DFT results

| crystal | symmetry | system | functional | density of states within about 0.4 eV of the Fermi energy [states/eV per atom] |
|---|---|---|---|---|
| 4Hb-TaS$_2$ | - | Cl$_{S}$ center (site 1 of 2), 1 out of 24 | r2SCAN+D3(BJ) | 0.535 |
| VW$_2$Si$_6$ (vanadium tungsten silicide) | I4/mmm | Nb$_{V}$ center, 1 out of 4 | HSE12 | 0.175 |